DFT results

α-cristobalite SiO₂(101) surface with 4.9 single silanol groups/nm², reaction O-H* + BF3 → O-BF2* + HF (first ligand exchange), simulation cell of area 1.63 nm² by transition-state theory on HSE06-D3(BJ)//r2SCAN+rVV10 with a ωB97M-V cluster correction (remark: r2SCAN+rVV10 missed its lab check on barriers) => log10 of the number of barrier crossings per second per free site from the gas at 1 Torr and 100 °C -0.5, log10 of the number of barrier crossings per second per free site from the gas at 1 Torr and 200 °C -0.3, log10 of the number of barrier crossings per second per free site from the gas at 1 Torr and 300 °C -0.2, log10 of the number of barrier crossings per second per free site from the gas at 1 Torr and 400 °C -0.1, lg(k/s⁻¹) for passage over the barrier from the adsorbed state at 100 °C 2.9, lg(k/s⁻¹) for passage over the barrier from the adsorbed state at 200 °C 4.8